Al3Sc (Pm-3m), free-standing 0.72 nm thick (110) film, 5 atomic layers, both faces Al-terminated, with 4.2 O atoms/nm² adsorbed in an ordered layer on the top face, 300 K, current along [001] by r²SCAN (remark: not checked against measurements) => width-normalised Sharvin conductance G<sub>Sh</sub>/W 3.14 G₀/nm, ballistic Landauer conductance per cross-sectional area G/A 0.336 ×10¹⁵ S/m², ratio of ballistic conductance per cross-sectional area to that of the bulk 0.579, conductivity ratio σ/σ<sub>bulk</sub> assuming equal, constant relaxation times 0.385, ballistic conductance relative to the clean film along the same crystal direction 0.425
TiN (Fm-3m), free-standing 0.61 nm thick (111) film, 5 atomic layers, both faces Ti-terminated, 300 K, current along [10-1] by PBEsol on rescaled r2SCAN geometries (remark: not checked against measurements) => ballistic electrical conductance per unit width with a rigid -0.2 eV shift of the Fermi level 7.00 G₀/nm, ballistic electrical conductance per unit width with a rigid -0.1 eV shift of the Fermi level 6.32 G₀/nm, ballistic electrical conductance per unit width with a rigid +0.1 eV shift of the Fermi level 5.18 G₀/nm, ballistic electrical conductance per unit width with a rigid +0.2 eV shift of the Fermi level 5.70 G₀/nm
RuAl (Pm-3m), free-standing 0.75 nm thick (100) film, 5-atomic-layer slab, Al termination on both surfaces, ordered Cl overlayer adsorbed on the upper one at a coverage of 5.6 atoms/nm², 300 K, current ∥ [011] by RPBE on rescaled r2SCAN geometries (remark: not checked against measurements) => ballistic electrical conductance per unit width with a rigid -0.2 eV shift of the Fermi level 8.15 G₀/nm, ballistic electrical conductance per unit width with a rigid -0.1 eV shift of the Fermi level 7.25 G₀/nm, ballistic electrical conductance per unit width with a rigid +0.1 eV shift of the Fermi level 4.94 G₀/nm, ballistic electrical conductance per unit width with a rigid +0.2 eV shift of the Fermi level 5.08 G₀/nm
RhAl (Pm-3m), free-standing 0.21 nm thick (110) film, thickness 1 ML, temperature 300 K, current direction [1-10] by PBEsol on rescaled r2SCAN geometries (remark: not checked against measurements) => ballistic electrical conductance per unit width with a rigid -0.2 eV shift of the Fermi level 3.48 G₀/nm, ballistic electrical conductance per unit width with a rigid -0.1 eV shift of the Fermi level 3.48 G₀/nm, ballistic electrical conductance per unit width with a rigid +0.1 eV shift of the Fermi level 3.21 G₀/nm, ballistic electrical conductance per unit width with a rigid +0.2 eV shift of the Fermi level 3.12 G₀/nm
ZrN (Fm-3m), free-standing 0.46 nm thick (100) film, at 300 K, for charge transport in the [011] direction in a slab of 2 atomic planes by RPBE on rescaled r2SCAN geometries (remark: not checked against measurements) => width-normalised Sharvin conductance G<sub>Sh</sub>/W 7.75 G₀/nm, ballistic Landauer conductance per cross-sectional area G/A 1.30 ×10¹⁵ S/m², ratio of ballistic conductance per cross-sectional area to that of the bulk 1.17, conductivity ratio σ/σ<sub>bulk</sub> assuming equal, constant relaxation times 0.940
WSi<sub>2</sub> (I4/mmm), free-standing 0.91 nm thick (110) film, at 300 K, for charge transport in the [1-1-1] direction in a slab of 4 atomic planes by RPBE on rescaled r2SCAN geometries (remark: not checked against measurements) => width-normalised Sharvin conductance G<sub>Sh</sub>/W 6.74 G₀/nm, ballistic Landauer conductance per cross-sectional area G/A 0.569 ×10¹⁵ S/m², ratio of ballistic conductance per cross-sectional area to that of the bulk 3.57, conductivity ratio σ/σ<sub>bulk</sub> assuming equal, constant relaxation times 1.90
NiSi (Pnma), free-standing 1.67 nm thick (001) film, slab of 24 atomic planes cleaved to leave Si 0.59 Å above the underlying Ni plane on each face, conduction along [010] at 300 K by r²SCAN (remark: not checked against measurements; a slightly lower magnetic state may exist) => ballistic electrical conductance per unit width with a rigid -0.2 eV shift of the Fermi level 10.2 G₀/nm, ballistic electrical conductance per unit width with a rigid -0.1 eV shift of the Fermi level 10.3 G₀/nm, ballistic electrical conductance per unit width with a rigid +0.1 eV shift of the Fermi level 11.5 G₀/nm, ballistic electrical conductance per unit width with a rigid +0.2 eV shift of the Fermi level 11.2 G₀/nm
TiSi (Pnma), free-standing 0.33 nm thick (100) film, slab of 4 atomic planes cleaved to leave Ti 0.86 Å above the underlying Si plane on each face, conduction along [001] at 300 K by RPBE on rescaled r2SCAN geometries (remark: not checked against measurements; very sensitive to the Fermi level) => width-normalised Sharvin conductance G<sub>Sh</sub>/W 0.835 G₀/nm, ballistic Landauer conductance per cross-sectional area G/A 0.197 ×10¹⁵ S/m², ratio of ballistic conductance per cross-sectional area to that of the bulk 0.838, conductivity ratio σ/σ<sub>bulk</sub> assuming equal, constant relaxation times 0.520